First-principles data

* ordered Mg0.5Cd0.25Hg0.25Se (I-42m), Au on the Hg site, 1 in 4: AM05 (remark: doubtful: it includes the strain energy of another functional's geometry) substitution energy 1.44 eV
* NiMoTiHf (P4mm), (110) surface plane, 4.5 Å film: PBEsol WF 4.27 eV
* scheelite-type MoCaO4 (I4_1/a), (101) surface plane, 4.7 Å film: r2SCAN valence band maximum below the vacuum level 7.52 eV
* CuLa2SbS5 (Ima2), Hg on the Sb site, 1 in 4: PET-OMat-S+D3(BJ) (machine-learned potential) substitution energy 1.50 eV
* Pt5RhTa6 (Immm): r2SCAN formation enthalpy -0.67 eV per atom
* AgPdLaMg (R3m): PBEsol (remark: without LO-TO splitting) top zone-centre optical mode 268 cm^-1
* AuPd9Mg2 (P4/mmm), neutral Mg on the Pd site (site 1 of 4), 24-atom cell, from the pure elements: r2SCAN+SOC E_f -1.62 eV
* CaIn2TeS3 (C2): HSE06 mass per unit volume 4.104 g/cm³, average nearest-neighbor distance 2.567 Å, lattice parameter a 6.589 Å, cell length b 11.72 Å, lattice constant c 6.028 Å, conventional-cell β 120.9 °
* PdNi2Au3Sn6 (P-3m1): PET-OMat-S (machine-learned potential) formation enthalpy -0.27 eV per atom
* Ga8P6AsSb (Amm2), neutral P vacancy (site 2 of 3), 32-atom cell, from the pure elements: r2SCAN E_f 4.01 eV
* Bi2Ti (I4/mcm), (101) surface plane, 4.5 Å film: MVS DOS within ~0.2 eV of EF 0.581 states/eV per atom
* Fe4MnTi (F-43m), Nb on the Ti site, 1 in 4: r2SCAN+rVV10 (remark: doubtful) substitution energy 0.09 eV
* BaTiS4 (C2/c): PET-MAD-S 1.6 (machine-learned potential) V/N 28.0 Å^3/atom
* HfIrGa5 (P4/mmm), neutral Ga-on-Ir antisite, 28-atom cell: LDA DOS within ~0.4 eV of EF 0.343 states/eV per atom
* HgBr2 (P-3m1), sheet, 1 layer: rev-vdW-DF2 electron affinity χ 5.11 eV
* ordered Mg0.5Cd0.25Zn0.25Se (Cm): WC calculated band gap Eg 1.31 eV